PET-OMAD-S (machine-learned potential) predicts that KMgSb (P4/nmm) has an E_f of -0.60 eV atom⁻¹. r²SCAN predicts that Zr2Fe (I4/mcm) has a density of states within about 0.4 eV of the Fermi energy of 0.965 states/eV per atom and a Γ-point frequency of the computational cell's topmost phonon branch of 253.2 cm-1. PBEsol predicts that ScAu2Cd (Fm-3m, #225) has an E_f of -0.65 eV atom⁻¹. r²SCAN+SOC predicts that Ta2Ti2CN (P3m1, #156) has a density of states within about 0.2 eV of the Fermi energy of 0.603 states/eV per atom. SCAN0 predicts that Al4NP2As (P-4m2) has a calculated lowest direct band-gap energy E_dir of 2.570 eV. HSE06 predicts that Zn4SeS2Te (Cm) (+3.6% uniaxial strain along [100]) has a calculated lowest direct band-gap energy E_dir of 1.532 eV, an energy difference ΔE with respect to the unstrained lattice of 7.127 meV/atom and a σ (uniaxial, tension positive) of 2.799 GPa. MS-B86bl gives TiCuGeSi (P4/nmm, #129) a density of states within about 0.2 eV of the Fermi energy of 0.492 states/eV per atom. HSE06 gives sodium diselenide (P63/mmc, #194) an atomic volume of 25.7 Å^3/atom. SG4 gives TlAlPAs (R3m, #160) (remark: doubtful: the gap is so narrow that the bands may be inverted) a hole effective mass (harmonic mean over directions) of 0.058 m₀. WC predicts that Mn2CoAl (F-43m, #216) (+1% uniaxial strain along [001]) has a net magnetic moment μ of 1.87 μB/atom. Experimentally, unstrained Mn2CoAl (inverse Heusler, F-43m) has a saturation moment per atom of 0.487 μB (arc-melted). r²SCAN gives MoRuNi2 (I4/mmm, #139) a density ρ of 10.50 g/cc, an average distance from each atom to its closest neighbor of 2.565 Å, a lattice parameter a of 3.627 Å, a length of lattice vector c of 7.562 Å and an average nearest-neighbor distance at the 12-coordinate Ru site of 2.601 Å. rMS-RPBEl gives HfSb2 (P4/nmm) (+6.75% shear strain between [110] and [001]) a density of states within about 0.2 eV of the Fermi energy of 0.326 states/eV per atom, an energy difference ΔE with respect to the unstrained lattice of 9.563 meV/atom and a shear stress of 2.080 GPa. mBEEF predicts that SrZnAg (P-6m2, #187) (remark: doubtful: it includes the strain energy of another functional's geometry) has an E_f of -0.32 eV atom⁻¹. r²SCAN predicts that RbBaCO3F (P-6m2, #187) has a me* of 0.58 m₀. r²SCAN+D3(BJ)+SOC gives PtRhB2 (I-4m2, #119) (at 4.5 GPa) an atomic volume of 12.9 Å^3/atom. PBEsol gives MgZnSeS (Pna21) a Γ-point frequency of the computational cell's topmost phonon branch of 349.0 cm-1 and an alloy formation enthalpy from the Pna21 parent compounds MgZnS2 and MgZnSe2 of 0.004 meV/atom. HSE06 predicts that Al2InGaN4 (Amm2, #38) has an E_f of -0.79 eV atom⁻¹. r²SCAN gives In2GaN2As (P3m1, #156) an E_f of -0.08 eV atom⁻¹. HSE06 gives Sc2GaN3 (I4/mmm, #139) an atomic volume of 10.8 Å^3/atom. rev-vdW-DF2 predicts that Rh6CuNiAl4 (I4/mmm, #139) has a density of states within about 0.4 eV of the Fermi energy of 0.698 states/eV per atom, a spin polarization near the Fermi level of -25.28 % and a largest local magnetic moment (spin contribution) of 0.875 μ_B. MACE-MPA-0+D3(BJ) (machine-learned potential) gives K4PtP2S8 (P-1, #2) a bulk modulus B0 of 20 GPa. r²SCAN+D3(BJ) gives tetragonal YNbO4 (I41/a) (-0.75% uniaxial strain along [001]) an energy difference ΔE with respect to the unstrained lattice of 0.434 meV/atom and a σ (uniaxial, tension positive) of -1.526 GPa. rVV10 predicts that GaGeTe (C2/m) has an atomic volume of 29.2 Å^3/atom. r²SCAN gives NaAsCO (R-3, #148) a lowest optical-branch frequency at the BZ center (negative for an imaginary mode) of 45.89 cm-1, an ε∞ (isotropic average) of 3.626 and a zero-frequency electronic refractive index (directional average) of 1.904.